Calculated properties

We ran r2SCAN with semicore states on an O atom (bonded to 4 In at 2.08 to 2.39 Å) in amorphous In-Zn mixed oxide with a molar In-to-Zn ratio of 5:1 (no defects, quench #3) (remark: such values missed their lab check; a learned potential made the glass) and found that its ¹⁷O quadrupolar coupling constant C_Q is -1.59 MHz.
We ran DFT (r2SCAN) on diffusion of the interstitial F along the coincidence interface of Al3Sc(111) with Ta-terminated WC-type TaN(0001) (surface cell ratio 1:4, misorientation 0°, ε1 = -1.6% and ε2 = -1.6% in TaN) (remark: this method missed its lab check; an idealized interface) and found that its segregation energy relative to the same defect in bulk Al3Sc (negative = favourable) is -0.28 eV.
When an O atom (bonded to 3 In; to 4 In without the defect; 2.39 Å from the defect) at an O vacancy (charge +2; the missing O was bonded to 4 In; nearest metals In at 2.1 Å, In at 2.1 Å, In at 2.6 Å, In at 3.0 Å and In at 3.5 Å) in amorphous In2O3 is calculated with DFT (r2SCAN) (remark: such values missed their lab check; a learned potential made the glass), the ¹⁷O quadrupolar coupling constant C_Q is 4.41 MHz and the quadrupole asymmetry parameter η is 0.13.
When Ta on Hf's site next to Zr on Hf's site in HfO2 in Pca21 (charge -1, spin 1, about C1 symmetry, nucleus: Ta with 7 O at 2.12 to 2.30 Å, part of the defect and with the most spin) is calculated with DD-PBE0 on HSE06 geometries (remark: the electron may be partly the host's own), the Voronoi atomic spin population ρ is 1.282 electrons.
We ran r2SCAN ΔSCF on the Be_Ga defect in zincblende GaSb (charge -1, atom: Sb with 1 Be at 2.48 Å and 3 Ga at 2.65 Å, 2.5 Å from the defect) (remark: such values missed their lab check, which had only other elements; one k-point can split like atoms by about 0.3 eV) and found that its Sb 3d core-level shift relative to the perfect crystal is -0.36 eV, its initial-state contribution to the Sb 3d core-level shift relative to the perfect crystal is -0.39 eV and its screening contribution to the Sb 3d binding-energy shift with respect to the pristine crystal is 0.03 eV.
When the surface reaction CoH(PF3)2_ads → CoH(PF3)_ads + PF3_ads at the Co/Si-terminated (110) surface of CoSi2 is calculated with harmonic transition-state theory on RPBE//rev-vdW-DF2, the base-10 logarithm of the forward reaction rate constant in s⁻¹ at 200 °C is 4.7, the base-10 logarithm of the forward reaction rate constant in s⁻¹ at 300 °C is 6.2, the base-10 logarithm of the forward reaction rate constant in s⁻¹ at 400 °C is 7.2 and the log10 of the backward rate constant in site⁻¹ s⁻¹ at 300 °C and unit coverages is -1.5.
When an O atom (bonded to 1 In and 2 Ga; 2.75 Å from the defect) at interstitial H (charge -1; as H on metal; nearest metals Ga at 1.5 Å, Ga at 2.6 Å, Ga at 2.9 Å, In at 2.9 Å and Ga at 3.0 Å) in amorphous In-Ga oxide (In:Ga = 1:1) is calculated with HSE06 on r2SCAN geometries (remark: such values missed their lab check; a learned potential made the glass; usually not the lowest form at this charge; includes a lasting rearrangement of the glass), the ¹⁷O quadrupolar coupling constant C_Q is 6.26 MHz.
We ran LAK on r2SCAN geometries on a Zn atom (bonded to 4 O; 3.02 Å from the defect) at an O vacancy (charge 0; the missing O was bonded to 1 Ga and 3 Zn; nearest metals Zn at 1.6 Å, Ga at 1.6 Å, Zn at 1.8 Å, Ga at 3.0 Å and Zn at 3.0 Å) in amorphous Ga-Zn oxide (Ga:Zn = 1:1) (remark: such values missed their lab check; a learned potential made the glass) and found that its ⁶⁷Zn quadrupole coupling C_Q (eQV_zz/h) is 24.0 MHz.
We ran binary-encounter-Bethe (BEB) theory on G0W0 levels//ωB97X-D3(BJ) on gaseous SnF(hmds) (name: (bis(trimethylsilyl)amido)fluorotin) (remark: not checked against measurements) and found that its electron-impact total ionization cross section (TICS) at 70 eV is 33.1 Å², its electron-impact total ionization cross section (TICS) at 100 eV is 31.9 Å², its electron-impact total ionization cross section (TICS) at 200 eV is 24.9 Å², its electron-impact total ionization cross section (TICS) at 500 eV is 14.4 Å² and its electron-impact total ionization cross section (TICS) at 1000 eV is 8.70 Å².
When the reaction NiCl2* + SiH3* → NiCl* + SiH3Cl* on Ni/Si-terminated NiSi(010) (axes b < a < c) is calculated with harmonic transition-state theory on RPBE//rev-vdW-DF2, the log10 of the backward rate constant in site⁻¹ s⁻¹ at 300 °C and unit coverages is 7.9.
We ran r2SCAN+rVV10 on a free-standing (0001) film of 7 cation layers cut from α (corundum, R-3c) Al2O3 (indexed on a 4.8 × 4.8 × 13.0 Å cell, 2×2 cell, bare, doped with 2 Mg for Al and 1 O vacancy per 78 Å² cell, dopants in the middle layers) (remark: not checked against measurements) and found that its mean Δ bond vector, doped vs undoped, cation layer 1 from the surface, symmetrized over both faces is 0.01 Å, its mean Δ bond vector, doped vs undoped, cation layer 2 from the surface, symmetrized over both faces is 0.02 Å, its mean Δ bond vector, doped vs undoped, cation layer 3 from the surface, symmetrized over both faces is 0.11 Å and its mean Δ bond vector, doped vs undoped, cation layer 4 from the surface, symmetrized over both faces is 0.17 Å.
We ran LAK on r2SCAN geometries on a Ga atom (bonded to 4 O; 3.56 Å from the defect) at an O vacancy holding one H (charge -1; as H on metal; the missing O was bonded to 4 In; nearest metals In at 2.2 Å, In at 2.3 Å, In at 2.5 Å, In at 2.6 Å and Ga at 3.5 Å) in amorphous In-Ga-Zn oxide (In:Ga:Zn = 3:1:1) (remark: such values missed their lab check; a learned potential made the glass; it may ionize in a larger cell; metals trap two of the electrons, and in HSE06 such forms are almost never as stable as charge +1; the sign means little, as η is near 1) and found that its C_Q (e²qQ/h) of ⁷¹Ga is 24.9 MHz.
When the Ce_Al defect in ordered In0.5Al0.5P in P-4m2 is calculated with DD-RSH-CAM (remark: not checked against measurements), the only stable charge state is 0.00 e.
When an O atom (bonded to 2 Ga and 1 Zn; to 3 Ga and 1 Zn without the defect; 3.12 Å from the defect) at an O vacancy (charge 0; the missing O was bonded to 3 Ga; nearest metals Ga at 1.5 Å, Ga at 1.8 Å, Ga at 2.4 Å, Zn at 3.2 Å and Ga at 3.5 Å) in amorphous Ga-Zn mixed oxide with a molar Ga-to-Zn ratio of 5:1 is calculated with LAK on r2SCAN geometries (remark: such values missed their lab check; a learned potential made the glass), the ¹⁷O quadrupolar coupling constant C_Q is 5.70 MHz.
When the band of the rock of CH3 bonded to C (mixed with the C-C stretch of CH3 bonded to C; the 2nd highest in wavenumber of 3 such; one mode per cell) at the reacting site after the step O-H* + SiMe3(OEt) → O-SiMe2(OEt)* + CH4 on hydroxylated (101) face of α-cristobalite SiO2 with 4.9 OH nm⁻² present as single silanols (cell area 1.6 nm²) is calculated with r2SCAN+rVV10 (remark: not checked against measurements; the product may have lower forms), the integrated IR absorption intensity per cell, polarised along the surface normal is 3.2 km/mol.
We ran r2SCAN+rVV10 with PBEsol's Born charges and ε∞ on Ruddlesden-Popper Sr4Hf3O10 ((001) film at 0% biaxial strain, space group P21/c, the ideal Ruddlesden-Popper cell's axes a ≤ b, single domain at 0 K and fixed strain) (remark: not checked against measurements; the Ruddlesden-Popper cell can't hold tilts that may lower it) and found that its avg. static dielectric constant κ is 24.9, its static dielectric constant perpendicular to the film is 18.9, its static dielectric constant along a is 27.9, its total (electronic + ionic) dielectric constant along b is 27.9 and its static dielectric constant along c is 18.9.
When vacancy-mediated antimony diffusion in V2N in P-31m (on the V sublattice, in a pair with one V vacancy) is calculated with optB86b-vdW on r2SCAN geometries (remark: not checked against measurements; the host rearranges differently round the pair and the lone vacancy), the solute–vacancy binding enthalpy at 0 K (positive when the pair is bound) is 2.21 eV.
We ran r2SCAN with semicore states on the 84 O atoms in amorphous Ga-Zn mixed oxide with a molar Ga-to-Zn ratio of 1:2 (no defects, quench #4) (remark: such values missed their lab check; a learned potential made the glass) and found that its mean absolute ¹⁷O quadrupolar coupling constant C_Q over all sites is 3.62 MHz, its mean absolute ¹⁷O C_Q of the 39 OM3 sites (M = metal) is 4.76 MHz and its mean absolute ¹⁷O C_Q of the 45 OM4 sites (M = metal) is 2.63 MHz.
We ran binary-encounter-Bethe (BEB) theory on G0W0 levels//ωB97X-D3(BJ) on gaseous P(NH2)(NHtBu)2 (name: aminobis(tert-butylamino)phosphine) (remark: not checked against measurements) and found that its Maxwellian electron-impact ionization rate coefficient at Te = 2 eV is 1.1e-15 m³/s, its Maxwellian electron-impact ionization rate coefficient at Te = 3 eV is 8e-15 m³/s, its Maxwellian electron-impact ionization rate coefficient at Te = 5 eV is 4.9e-14 m³/s and its Maxwellian electron-impact ionization rate coefficient at Te = 10 eV is 2.5e-13 m³/s.
When the gas-phase protolysis Hf(NH2)Cl3 + NH3 → Hf(NH2)2Cl2 + HCl is calculated with transition-state theory with Eckart tunneling on r2SCAN-D4//ωB97X-D3(BJ) (remark: the same calculation in ωB97M-V missed its lab check on rates), the base-10 logarithm of the limiting high-pressure rate constant k∞ in cm³ molecule⁻¹ s⁻¹ at 100 °C is -25.3, the base-10 logarithm of the limiting high-pressure rate constant k∞ in cm³ molecule⁻¹ s⁻¹ at 200 °C is -22.8, the base-10 logarithm of the limiting high-pressure rate constant k∞ in cm³ molecule⁻¹ s⁻¹ at 300 °C is -21.1 and the base-10 logarithm of the limiting high-pressure rate constant k∞ in cm³ molecule⁻¹ s⁻¹ at 400 °C is -19.8.
We ran DFT (r2SCAN) on Cl on O's site next to Si on Zr's site in monoclinic ZrO2 in P21/c (charge +1, at a 3-fold site of O, C1 symmetry, atom: the defect's Si, with 5 O and 1 Cl as neighbours) and found that its Einstein frequency along the stiffest axis (all other atoms fixed) is 528 1/cm, its Einstein-oscillator wavenumber ν̃_E for one atom vibrating along its second-stiffest axis in an otherwise rigid lattice is 464 1/cm and its lowest principal Einstein frequency of the atom with the rest of the lattice held fixed is 446 1/cm.
When interstitial H in amorphous In-Ga-Zn-O with an In:Ga:Zn atomic ratio of 2:1:3 is calculated with HSE06 (relaxed in HSE06) + transition-state theory with r2SCAN prefactors (remark: a learned potential made the glass; the activation energy is too high, to judge by measurements), the standard deviation across samples of the Arrhenius activation energy of defect diffusion, charge state +1, 100 to 400 °C is 0.16 eV.
We ran r2SCAN+rVV10 on the reaction SiH4(g) → SiH3* + H* (dissociative adsorption; SiH3 goes to the In atom and H to the N atom) at two top atoms that face each other across a trough (bare In and bare N) on InN(10-10) clean surface (1.61 nm² surface cell) (remark: other bonds change too; the product isn't quite the equation's) and found that its difference in zero-point energy between the product and the separated reactants (product minus reactants) is 0.07 eV.
We ran RPBE//rev-vdW-DF2 on H loss from N(CH3)2* to give CH3NCH2* and H* on the Si-terminated (10-12) facet of NbSi2 already carrying 5.9 N adatoms per nm² (surface cell area 1.53 nm²) (remark: the surface itself rearranges; the layer has a lower arrangement that the search missed; the barrier may be too low, as DFT didn't follow the whole path) and found that its transition-state energy relative to the adsorbed reactant is 1.11 eV.
We ran RPBE on r2SCAN geometries on an extra B atom in amorphous TiB2 (relaxed from the largest voids, mean over sites) (remark: the same calculation in r2SCAN missed its lab check; a learned potential made the glass; the glass settled further at some sites; single hops understate the barrier to diffusion) and found that its min Em (single hop) is 1.18 eV and its transition-state solution energy for the easiest hop, relative to bulk boron is 0.91 eV.
When the HO2⁻-mediated cleavage of the Si-N bond of the silicon nitride cluster model Si(NH2)2(OH)-N(SiH3)2 in water, the O-O bond of HO2⁻ staying intact (microsolvated by 3 extra waters, 1 mol/L etchant, associative route) is calculated with ωB97M-V/SMD//B3LYP-D4 (remark: this method missed its lab check; ωB97M-V's Si-N barriers are far below those from measured etch rates), the gas-phase electronic energy component of the Gibbs free energy of activation at 25 °C is 14.8 kJ/mol, the continuum solvation contribution to ΔG‡ at 25 °C is -23.1 kJ/mol, the zero-point correction to the Gibbs free energy barrier at 25 °C is 12.9 kJ/mol, the thermal enthalpy correction to ΔG‡ (excluding ZPE) at 25 °C is -1.1 kJ/mol and the entropic contribution (−TΔS‡) to the Gibbs free energy of activation at 25 °C is 52.5 kJ/mol.
When the (As_Ga + Be_Ga) complex in zincblende GaAs (charge 0, spin 1/2, about Cs symmetry, nucleus: As with 3 Ga at 2.48 to 2.49 Å and 1 As at 2.52 Å, 4.13 Å from the atom with the most spin, mean of 2 alike) is calculated with r2SCAN on HSE06 geometries (remark: the isotropic part lacks core polarization; in a test radical the isotropic part was over 25% off the all-electron value), the ⁷⁵As isotropic hfcc is 107 MHz and the ⁷⁵As anisotropic hyperfine constant b (A∥ = a + 2b) is 45.3 MHz.
When the conversion of adsorbed WO(C2H5)F3 and adsorbed hydrogen into adsorbed WOF3 and adsorbed C2H6 on W(110) is calculated with harmonic transition-state theory on RPBE//rev-vdW-DF2, the base-10 logarithm of the per-site forward rate constant in s⁻¹ at 200 °C and unit coverages is 2.1, the base-10 logarithm of the per-site forward rate constant in s⁻¹ at 300 °C and unit coverages is 4.1, the base-10 logarithm of the per-site forward rate constant in s⁻¹ at 400 °C and unit coverages is 5.5 and the log10 of the backward rate constant in site⁻¹ s⁻¹ at 300 °C and unit coverages is -4.1.
When the Mn_i defect in tetragonal GeO2 is calculated with r2SCAN with HSE06 band edges (remark: a lower state may be missing; an unsure finite-size correction), the 0–0 transition energy for hole capture starting from charge state +2 is 2.49 eV, the reorganization energy for hole capture by the q = +2 defect is 1.24 eV, the average phonon energy for hole capture in charge state +2 is 77 meV, the lower-bound Huang-Rhys factor for capture of a hole by the defect with charge +2 is 16.1, the classical nonradiative hole-trapping barrier (defect charge +2 before capture) is 0.32 eV and the emission bandwidth at 300 K for hole capture by a center of charge +2 is 0.77 eV.
When the etch step (*N)3SiF + HF(g) + HF(g) → (*N)2SiF2 + *NH + HF(g) (HF breaking the Si-N back bond, with a second HF as the proton's relay) on a-Si3N4 with 4.3 NH2/nm² and 4.3 NH/nm² (attack on the 1.78 Å bond of the Si with pre-reaction bonds to F (1.60 Å) and N (1.73, 1.76, 1.78 Å), in a cell of 1.16 nm²) is calculated with HSE06-D3(BJ)//r2SCAN+rVV10 (remark: not checked against measurements; a proton is already shared or passed in the adsorbed state; one patch of a glass that a learned potential made; one site of one small amorphous model; the surface is metastable, as it has a lower form), the simultaneous adsorption energy of both reactant molecules (below zero when bound) is -1.50 eV.
We ran DFT (r2SCAN) on a Zn atom (neighbours O at 2.07, 2.08, 2.08 and 2.20 Å; H at 1.83 Å; nearest metal Zn at 3.10 Å; 1.72 Å from the defect) at an O vacancy holding one H (charge 0; as H on metal; the missing O was bonded to 2 Ga and 1 Zn; nearest metals Zn at 1.7 Å, Ga at 2.1 Å, Ga at 2.5 Å, Ga at 3.0 Å and Ga at 3.2 Å) in amorphous Ga-Zn mixed oxide with a molar Ga-to-Zn ratio of 2:1 (remark: a learned potential made the glass; it may ionize in a larger cell; this form is never the stable one in HSE06) and found that its Ns↑ − Ns↓ in the atom's PAW sphere is 0.022 electrons, its p contribution to the atom's net spin in its projector augmented-wave (PAW) sphere is 0.012 electrons and its d-projected spin population within the atomic PAW sphere is 0.005 electrons.
We ran hybrid DFT (HSE06) on regular Si-Si bond + H, near the SiO2/Si0.25Ge0.75(001) interface (Si0.25Ge0.75 relaxed) (at a depth of 0.7 Å in the Si0.25Ge0.75 from interface 2) (remark: one site in one model; the passivant doesn't stay bonded at the defect; the defect moves or rebonds away from this site; its rebonding leaves an atom further out short of a bond; not checked against measurements) and found that its reaction energy ΔE of passivation by atom exchange with H2 molecules, for a Fermi level in the middle of the Si0.25Ge0.75 band gap (ΔE < 0 if exothermic) is 1.00 eV.